{"formula": "BN", "sg": "F-43m", "case": "-1.5% uniaxial strain along [111], other dimensions held", "xc": "DFT (LDA)", "strain energy [meV/atom]": 4.767, "σ_uniaxial (tensile > 0) [GPa]": -16.36}
{"formula": "Ruddlesden-Popper Zn2K3F7", "case": "biaxial ε_∥ = +0.8%, (100) plane", "xc": "optB88-vdW", "strain energy [meV/atom]": 0.832, "mean in-plane stress (negative in compression) [GPa]": 0.973}
{"formula": "half-Heusler FeTaSb", "case": "under biaxial strain of +2.4% in the (111) plane, other dimensions fixed", "xc": "r²SCAN+rVV10", "strain energy [meV/atom]": 25.54, "mean in-plane stress (negative in compression) [GPa]": 9.381}
{"formula": "B1 indium nitride", "case": "-3% [110] uniaxial strain", "xc": "PBEsol+D3", "strain energy [meV/atom]": 10.78, "σ_uniaxial (tensile > 0) [GPa]": -9.423}
{"formula": "rhombohedral Al2Ga2BAs5", "sg": "R3m", "case": "under biaxial strain of +1.5% in the (10-10) plane, other dimensions fixed", "xc": "GFN1-xTB (tight binding)", "strain energy [meV/atom]": 4.838, "mean in-plane stress (negative in compression) [GPa]": 2.381}
{"formula": "SrPdP", "sg": "I41md", "case": "-1.5% uniaxial strain along [100]", "xc": "MACE-MPA-0 (machine-learned potential)", "strain energy [meV/atom]": 1.243, "σ_uniaxial (tensile > 0) [GPa]": -1.188}
{"formula": "tetragonal AlKSiO4", "sg": "I-4", "case": "biaxial ε_∥ = +2.4%, (110) plane", "xc": "DFT-PBEsol", "strain energy [meV/atom]": 5.537, "mean in-plane stress (negative in compression) [GPa]": 2.357}
{"formula": "tetragonal HfAg2LiNaS4", "sg": "P-42m", "case": "biaxial ε_∥ = +2%, (001) plane", "xc": "SCAN", "strain energy [meV/atom]": 4.491, "mean in-plane stress (negative in compression) [GPa]": 1.512}
{"formula": "tetragonal SnGeSi4", "sg": "I-4m2", "case": "+1.2% [110]/[001] shear strain", "xc": "DFT-PBEsol", "strain energy [meV/atom]": 0.611, "σ_shear [GPa]": 0.725}
{"formula": "trigonal scandium oxysulfide", "sg": "P-3m1", "case": "-4.5% [0001] uniaxial strain, lateral dimensions fixed", "xc": "LAK", "strain energy [meV/atom]": 25.03, "σ_uniaxial (tensile > 0) [GPa]": -12.82}
{"formula": "orthorhombic ordered Sn0.25Si0.25Ge0.5", "sg": "Pmm2", "case": "-2.4% [100] uniaxial strain, lateral dimensions fixed", "xc": "DFT-r2SCAN", "strain energy [meV/atom]": 6.598, "σ_uniaxial (tensile > 0) [GPa]": -3.401}
{"formula": "cubic AlCoVLi", "sg": "F-43m", "case": "under biaxial strain of +2.4% in the (001) plane, other dimensions fixed", "xc": "vdW-DF-cx", "strain energy [meV/atom]": 13.17, "mean in-plane stress (negative in compression) [GPa]": 7.279}
{"formula": "Cu2O", "sg": "Pn-3m", "case": "+3% biaxial strain in the (111) plane", "xc": "DFT-PBEsol", "strain energy [meV/atom]": 2.853, "mean in-plane stress (negative in compression) [GPa]": 1.569}
{"formula": "Mg3N2", "sg": "P63/mmc", "case": "-0.75% biaxial strain in the (0001) plane", "xc": "DFT-r2SCAN", "strain energy [meV/atom]": 1.318, "mean in-plane stress (negative in compression) [GPa]": -2.286}
{"formula": "tetragonal SnCaS2", "sg": "P4/mmm", "case": "biaxial ε_∥ = +1.5%, (001) plane", "xc": "r²SCAN+rVV10", "strain energy [meV/atom]": 5.017, "mean in-plane stress (negative in compression) [GPa]": 2.187}
{"formula": "lonsdaleite silicon", "case": "biaxial ε_∥ = +2%, (11-20) plane", "xc": "SCAN", "strain energy [meV/atom]": 11.32, "mean in-plane stress (negative in compression) [GPa]": 4.429}